Calculated properties

r2SCAN run on Rh segregant at the N-terminated Cu(111)/TiN(111) coincidence interface, most favorable segregation site, 1 solute per 0.66 nm², supercell with 4:3 surface cells, rotation angle 30°, in-plane strains in TiN of -2.4% and -2.4% (remark: an idealized interface, with no sites tried inside the TiN) finished: r_min(Rh–Cu) measured from the solute = 2.55 angstrom, Bader charge of the Rh solute = -0.41 e, Hirshfeld magnetic moment of the Rh solute = 0.00 Bohr magnetons, V_Voronoi of the Rh solute = 11.9 Å^3